Computed values

r2SCAN on HSE06 geometries run on wurtzite AlN (space group P63mc), B on Al's site next to Mg on Al's site, charge 0, spin 1/2, about Cs symmetry, nucleus: N with 3 Al at 1.89 to 1.90 Å, with the most spin (remark: in a test radical the isotropic part was over 25% off the all-electron value) finished: isotropic part of the nitrogen-14 hyperfine tensor = 47.7 MHz, ¹⁴N anisotropic hyperfine constant b (A∥ = a + 2b) = 36.7 MHz
PBEsol on HSE06 geometries run on ZrSiO4 (space group I41/amd), N on O's site next to N on O's site, charge +1, spin 1/2, about C1 symmetry, nucleus: N with 1 N at 1.36 Å, 1 Si at 1.78 Å and 1 Zr at 2.16 Å, part of the defect and with the most spin (remark: a lower, rearranged state exists) finished: isotropic part of the nitrogen-14 hyperfine tensor = 16.7 MHz, ¹⁴N anisotropic hyperfine constant b (A∥ = a + 2b) = 26.1 MHz, ¹⁴N nuclear quadrupole coupling constant = -3.64 MHz, Voronoi spin population of the atom = 0.520 electrons
DFT-HSE06 run on zinc blende GaP, V_P-N_P complex, charge 0, spin 1/2, about C1 symmetry, nucleus: N with 4 Ga at 2.03 to 2.06 Å, part of the defect, 2.06 Å from the atom with the most spin (remark: this charge is never the stable one) finished: isotropic part of the nitrogen-14 hyperfine tensor = 37.4 MHz, ¹⁴N anisotropic hyperfine constant b (A∥ = a + 2b) = 3.13 MHz, ¹⁴N nuclear quadrupole coupling constant = -0.42 MHz, nuclear quadrupole coupling asymmetry η = 0.31, Voronoi spin population of the atom = 0.077 electrons, atomic s spin population ρ_s (PAW sphere) = 0.012 electrons
DFT-HSE06 run on wurtzite GaN (space group No. 186), V_N-In_Ga complex, charge 0, spin 1/2, about Cs symmetry, nucleus: N with 4 Ga at 1.93 to 1.95 Å, 1.95 Å from the atom with the most spin finished: isotropic part of the nitrogen-14 hyperfine tensor = 36.8 MHz, ¹⁴N anisotropic hyperfine constant b (A∥ = a + 2b) = 3.92 MHz, ¹⁴N nuclear quadrupole coupling constant = -0.12 MHz, nuclear quadrupole coupling asymmetry η = 0.07, Voronoi spin population of the atom = 0.087 electrons, atomic s spin population ρ_s (PAW sphere) = 0.012 electrons
r2SCAN on HSE06 geometries run on β-Si3N4 (space group P63/m), Ag on Si's site, charge -1, spin 1, about Cs symmetry, nucleus: N with 3 Si at 1.72 to 1.74 Å, 4.62 Å from the atom with the most spin (remark: in a test radical the isotropic part was over 25% off the all-electron value) finished: isotropic part of the nitrogen-14 hyperfine tensor = 4.32 MHz, ¹⁴N anisotropic hyperfine constant b (A∥ = a + 2b) = 1.45 MHz
PBEsol on HSE06 geometries run on h-BN, B_N center, at the measured lattice, charge -1, spin 1/2, about C3v symmetry, nucleus: N with 3 B at 1.44 to 1.45 Å, 3.27 Å from the atom with the most spin, mean of 3 alike finished: isotropic part of the nitrogen-14 hyperfine tensor = 3.58 MHz, ¹⁴N anisotropic hyperfine constant b (A∥ = a + 2b) = 0.88 MHz, ¹⁴N nuclear quadrupole coupling constant = 0.10 MHz, Voronoi spin population of the atom = 0.019 electrons
PBEsol on HSE06 geometries run on HfZrO4 (space group No. 7), N_O-Al_Zr complex, polar orthorhombic phase, Hf and Zr in alternate (001) planes, charge -1, spin 1/2, on the O site with 1 Hf and 2 Zr at a mean 2.11 Å, about C1 symmetry, nucleus: N with 1 Al at 1.97 Å, 1 Hf at 2.22 Å and 1 Zr at 2.25 Å, part of the defect and with the most spin finished: isotropic part of the nitrogen-14 hyperfine tensor = 18.2 MHz, ¹⁴N anisotropic hyperfine constant b (A∥ = a + 2b) = 34.8 MHz, ¹⁴N nuclear quadrupole coupling constant = 5.37 MHz, Voronoi spin population of the atom = 0.802 electrons
DFT-HSE06 run on m-HfO2, Ta_Hf-N_O complex, charge -1, spin 1/2, on the O site with 4 Hf at a mean 2.20 Å, about C1 symmetry, nucleus: N with 3 Hf at 2.11 to 2.16 Å and 1 Ta at 2.12 Å, part of the defect, 2.12 Å from the atom with the most spin finished: isotropic part of the nitrogen-14 hyperfine tensor = -2.02 MHz, ¹⁴N anisotropic hyperfine constant b (A∥ = a + 2b) = 1.29 MHz, ¹⁴N nuclear quadrupole coupling constant = -0.72 MHz, nuclear quadrupole coupling asymmetry η = 0.73, Voronoi spin population of the atom = 0.027 electrons, atomic s spin population ρ_s (PAW sphere) = -0.001 electrons
DFT-HSE06 run on alpha-Al2O3, N_O-Ca_Al complex, charge -1, spin 1/2, about C1 symmetry, nucleus: N with 3 Al at 1.86 to 1.96 Å and 1 Ca at 2.31 Å, part of the defect and with the most spin finished: isotropic part of the nitrogen-14 hyperfine tensor = 21.2 MHz, ¹⁴N anisotropic hyperfine constant b (A∥ = a + 2b) = 39.4 MHz, ¹⁴N nuclear quadrupole coupling constant = 6.08 MHz, nuclear quadrupole coupling asymmetry η = 0.18, Voronoi spin population of the atom = 0.853 electrons, atomic s spin population ρ_s (PAW sphere) = 0.019 electrons
r2SCAN on HSE06 geometries run on rutile SnO2 (space group No. 136), N_O-N_O complex, charge 0, spin 1, about C2h symmetry, nucleus: N with 3 Sn at 2.10 to 2.11 Å, part of the defect and with the most spin, mean of 2 alike (remark: in a test radical the isotropic part was over 25% off the all-electron value) finished: isotropic part of the nitrogen-14 hyperfine tensor = 29.1 MHz, ¹⁴N anisotropic hyperfine constant b (A∥ = a + 2b) = 20.7 MHz